Simulation summary

Q: What does LAK give for cubic NbTaCs6Po8 (P-43m)?
A: The CBM effective mass is 0.79 m₀.

Task: estimate the TASK result for the (10-11) surface of trigonal Pu2O2S (P-3m1) (8.8 Å thick layer) (remark: doubtful).
Answer: vacuum work function 2.00 eV

Q: What does DSH give for trigonal Ag3FrS2 (P-3m1)?
A: The calculated maximum bandgap in the neighbourhood of the Fermi energy is 3.954 eV and the calculated HOMO-LUMO energy gap ΔEHL is 3.954 eV.

Task: estimate the HISS result for the (010) surface of LuSeO3F (P21/m) (3.4 Å film).
Answer: calculated electronic band gap 5.74 eV